First-principles data

4H-silicon carbide, chlorine–aluminum defect pair (Cl_C–Al_Si), lowest formation energy configuration for each q; hybrid DFT (HSE06) (remark: not checked against measurements); relaxation volume for q = +2, E_F at the VBM 12.4 Å³; V_rel (q = +2, E_F = CBM) 13.2 Å³; dΔE_f/dε for (001) in-plane biaxial strain (positive in tension), q = +2, ε_F = 0 at the VBM -453 meV/%; strain coefficient of the formation energy for uniaxial stress along [100], tension positive, charge state q = +2, E_F = VBM -179 meV/%
w-aluminum nitride, hafnium–calcium defect pair (Hf_Al–Ca_Al), lowest formation energy configuration for each q; DD-r²SCAN (remark: not checked against measurements); relaxation volume for q = -1, E_F at the VBM 21.9 Å³; V_rel (q = -1, E_F = CBM) 14.9 Å³; dΔE_f/dε for (001) in-plane biaxial strain (positive in tension), q = -1, ε_F = 0 at the VBM -654 meV/%; dE_f/dε for uniaxial stress ∥ [100] (ε > 0 in tension, q = -1, E_F = E_VBM, min. over orientations) -237 meV/%; max. dE_f/dε over orientations (uniaxial stress ∥ [100], tensile ε > 0, q = -1, E_F = E_VBM) -225 meV/%
monoclinic hafnium oxide, scandium–magnesium defect pair (Sc_Hf–Mg_Hf), lowest formation energy configuration for each q; DFT (r2SCAN) (remark: not checked against measurements); relaxation volume in charge state 0 1.2 Å³
zinc-blende GaAs (space group F-43m), Ga on As's site next to Mg on Ga's site, in its lowest form at each charge; DD-r²SCAN; relaxation volume in charge state 0 12.5 Å³; lowest (most negative or least positive) strain derivative of the formation energy among defect orientations, (001) biaxial tension, q = 0 -88 meV/%; (dE_f/dε_∥)_max over orientations, (001) biaxial strain, tension positive, q = 0 -57 meV/%; minimum ∂E_form/∂ε over orientations, uniaxial tension along [110] with lateral relaxation, charge state 0 -93 meV/%; highest slope of formation energy vs. tensile strain among defect orientations, uniaxial stress along [110], charge 0 7 meV/%
sapphire (alumina), hydrogen–lanthanum defect pair (H_i–La_Al), lowest formation energy configuration for each q; hybrid DFT (HSE06) (remark: not checked against measurements); relaxation volume for q = +1, E_F at the VBM 20.9 Å³; V_rel (q = +1, E_F = CBM) 29.1 Å³; dΔE_f/dε for (001) in-plane biaxial strain (positive in tension), q = +1, ε_F = 0 at the VBM -567 meV/%; dE_f/dε for uniaxial stress ∥ [100] (ε > 0 in tension, q = +1, E_F = E_VBM, min. over orientations) -214 meV/%; max. dE_f/dε over orientations (uniaxial stress ∥ [100], tensile ε > 0, q = +1, E_F = E_VBM) -174 meV/%
diamond-cubic Ge (space group Fd-3m), Al on Ge's site next to S on Ge's site, in its lowest form at each charge; DD-r²SCAN; relaxation volume for q = +1, E_F at the VBM 2.4 Å³; V_rel (q = +1, E_F = CBM) 10.2 Å³; dΔE_f/dε for (001) in-plane biaxial strain (positive in tension), q = +1, ε_F = 0 at the VBM -15 meV/%; dE_f/dε for uniaxial stress ∥ [110] (ε > 0 in tension, q = +1, E_F = E_VBM, min. over orientations) -13 meV/%; max. dE_f/dε over orientations (uniaxial stress ∥ [110], tensile ε > 0, q = +1, E_F = E_VBM) -1 meV/%
silicon-I, antimony–sulfur defect pair (Sb_Si–S_Si), lowest formation energy configuration for each q; hybrid DFT (HSE06); relaxation volume in charge state 0 9.2 Å³; dE_f/dε for biaxial strain in the (001) plane, tension positive, q = 0 -71 meV/%; minimum ∂E_form/∂ε over orientations, uniaxial tension along [110] with lateral relaxation, charge state 0 -66 meV/%; highest slope of formation energy vs. tensile strain among defect orientations, uniaxial stress along [110], charge 0 1 meV/%
alpha-quartz germanium dioxide (space group P3_121), platinum interstitial (Pt_i), in the energetically most favorable arrangement on its migration route; DFT (r2SCAN) (remark: a rival form or path lies close; not checked against measurements); relaxation volume for q = +2, E_F at the VBM 8.1 Å³; V_rel (q = +2, E_F = CBM) 21.4 Å³
hexagonal gallium nitride, germanium–calcium defect pair (Ge_Ga–Ca_Ga), lowest formation energy configuration for each q; DD-r²SCAN (remark: not checked against measurements); relaxation volume for q = +1, E_F at the VBM 10.2 Å³; V_rel (q = +1, E_F = CBM) 16.2 Å³; dΔE_f/dε for (001) in-plane biaxial strain (positive in tension), q = +1, ε_F = 0 at the VBM -250 meV/%; dE_f/dε for uniaxial stress ∥ [100] (ε > 0 in tension, q = +1, E_F = E_VBM, min. over orientations) -86 meV/%; max. dE_f/dε over orientations (uniaxial stress ∥ [100], tensile ε > 0, q = +1, E_F = E_VBM) -81 meV/%